1. gaseous Ir(acac)(C2H4)⁻, doublet, anion of: (acetylacetonato)(ethylene)iridium: ωB97X-D3(BJ) Ir–O interatomic distance (central atom to ligand) 2.220 angstrom, Ir–C interatomic distance (central atom to ligand) 2.031 angstrom, C2H4-Ir-O angle 139 degrees, O–Ir–O angle 82 °
2. transition state of the gas-phase protolysis Ir(acac)(CO)2 + CH3OH → Ir(CH3O)(CO)2 + Hacac, singlet path; Hacac: acetylacetone (enol), acac: acetylacetonate: ωB97X-D3(BJ) Ir···O separation in the bond undergoing cleavage 2.08 angstrom, Mayer bond index of the breaking Ir···O bond 0.33, H···O separation in the bond undergoing cleavage 2.21 angstrom, Mayer bond index of the breaking H···O bond 0.08, length of the developing iridium–oxygen bond 1.98 angstrom, BO_Mayer(Ir–O) of the forming bond 0.63
3. transition state of the gas-phase ligand exchange Ir(acac)(CO)2 + Zn(C2H5)2 → Ir(C2H5)(CO)2 + Zn(C2H5)(acac), singlet path; acac: acetylacetonate: ωB97X-D3(BJ) Ir···O separation in the bond undergoing cleavage 2.06 angstrom, Mayer bond index of the breaking Ir···O bond 0.79, Zn···C separation in the bond undergoing cleavage 2.07 angstrom, Mayer bond index of the breaking Zn···C bond 0.76, length of the developing iridium–carbon bond 2.60 angstrom, BO_Mayer(Ir–C) of the forming bond 0.18
4. gaseous Ir(acac)(chd)⁺, doublet, cation of: (acetylacetonato)(1,3-cyclohexadiene)iridium: ωB97X-D3(BJ) Ir–O interatomic distance (central atom to ligand) 2.007 angstrom, shortest centre–ligand Ir–C bond distance 2.130 angstrom, longest Ir–C distance from the central atom to a ligand 2.162 angstrom, O–Ir–O angle 90 °, O-Ir-chd angle 135 degrees
5. the transition state of the gas-phase silylation Ir(acac)(CO)2 + SiH2Cl2 → Ir(SiHCl2)(CO)2 + Hacac, singlet path, step 1 of 2; Hacac: acetylacetone (enol), acac: acetylacetonate: ωB97X-D3(BJ) Ir-O bond length (bond that breaks during the reaction) 2.05 angstrom, Mayer bond index of the Ir-O bond that the reaction cleaves 0.81, H-Si bond length (bond that breaks during the reaction) 1.56 angstrom, Mayer bond index of the H-Si bond that the reaction cleaves 0.74, d(Ir–Si) for the bond formed by the reaction 2.53 angstrom, Ir-Si MBO (bond formed on reaction) 0.48
6. gas-phase oxygen transfer Ir(acac) + N2O → IrO(acac) + N2, acac: acetylacetonate: ωB97X-D3(BJ) length of the newly formed Ir–O bond in the first product 1.70 angstrom, first-product Mayer bond order for the newly created Ir–O bond 2.07, first product's Hirshfeld charge on iridium 0.32 e
7. intermediate of the gas-phase ligand exchange Ir(acac)(CO)2 + SiH2Cl2 → IrH(CO)2 + SiHCl2OC(CH3)(CHC(CH3)(O)), singlet, whose only reacting bonds are the old Ir-O and the new Ir-H, off the path; acac: acetylacetonate: ωB97X-D3(BJ) Ir-O bond length (bond that breaks during the reaction) 2.06 angstrom, Mayer bond index of the Ir-O bond that the reaction cleaves 0.77, Si-H bond length (bond that breaks during the reaction) 2.63 angstrom, Mayer bond index of the Si-H bond that the reaction cleaves 0.08, d(Ir–H) for the bond formed by the reaction 1.61 angstrom, Ir-H MBO (bond formed on reaction) 0.82
8. gaseous IrO2H2⁺, singlet, cation of: dihydridodioxoiridium: ωB97X-D3(BJ) Ir–O interatomic distance (central atom to ligand) 1.655 angstrom, Ir–H interatomic distance (central atom to ligand) 1.571 angstrom, H–Ir–H angle 82 °, hydrogen–iridium–oxygen angle 103 °, O–Ir–O angle 145 °